{"compound": "tetragonal Ba4Sb2O", "space_group": "I4mm, tetragonal", "system": "using the Sr4Sb2O cell parameters", "method": "GGA-PBEsol", "remark": "doubtful: the gap is so narrow that the bands may be crossed or inverted", "calculated Eg^dir [eV]": 0.106}
{"compound": "AlAs", "system": "+0.5% (111) biaxial strain", "method": "HSE", "calculated Eg^dir [eV]": 2.779, "experimental value": "unstrained AlAs (F-43m): smallest direct gap 3.13 eV"}
{"compound": "trigonal LaYO3", "space_group": "P-3m1, trigonal", "system": "at 7.5 GPa", "method": "revM06", "calculated Eg^dir [eV]": 7.262}
{"compound": "tetragonal Ca2HfS4", "space_group": "I4/mmm, tetragonal", "method": "AM05", "calculated Eg^dir [eV]": 0.575}
{"compound": "trigonal IrSF", "space_group": "P3m1, trigonal", "system": "at 4 GPa", "method": "DD-PBE0", "calculated Eg^dir [eV]": 2.833}
{"compound": "tetragonal In5GaP6", "space_group": "P-4m2, tetragonal", "method": "r²SCAN", "calculated Eg^dir [eV]": 1.104}
{"compound": "tetragonal NaGaI4", "space_group": "I-4, tetragonal", "method": "M06-SX", "calculated Eg^dir [eV]": 4.388}
{"compound": "monoclinic Pb3SSe2", "space_group": "C2/c, monoclinic", "method": "CAM-B3LYP", "calculated Eg^dir [eV]": 3.284}
{"compound": "tetragonal GaAl2P3", "space_group": "I-4m2, tetragonal", "system": "+2% (001) biaxial strain", "method": "SCAN", "calculated Eg^dir [eV]": 1.852}
{"compound": "orthorhombic K2PtP2", "space_group": "Cmcm, orthorhombic", "method": "revM06", "calculated Eg^dir [eV]": 3.007}
{"compound": "tetragonal Ga4NP3", "space_group": "P-4m2, tetragonal", "method": "ωB97X", "calculated Eg^dir [eV]": 5.896}
{"compound": "tetragonal GaB2N2P", "space_group": "I-4m2, tetragonal", "method": "optB88-vdW", "calculated Eg^dir [eV]": 1.179}